With HSE06 hybrid DFT, we obtain for RaCrS2 (P4/nmm) (spins alternating (110) planes) a magnetic moment per atom of 0.00 μB per atom.

With HSE06 hybrid DFT, we obtain for NiAg (Pmma, orthorhombic) (FM) a calculated VBM–CBM gap of 0.00 eV.

With DFT (PBEsol), we obtain for FeNi₉Zn₂ (P4/mmm, tetragonal) an electronic DOS in a window of about ±0.4 eV centered on the Fermi energy of 1.067 states/eV per atom, a spin polarisation near the Fermi level of -33.65 % and a largest local magnetic moment (spin contribution) of 2.627 μB.

With SOGGA, we obtain for HfAlGe (Cmcm) (+0.75% biaxial strain in the (001) plane) an electronic DOS in a window of about ±0.2 eV centered on the Fermi energy of 0.423 states/eV per atom, an E(ε) − E(0) of 0.766 meV atom⁻¹ and an average in-plane stress (tensile positive) of 1.151 GPa.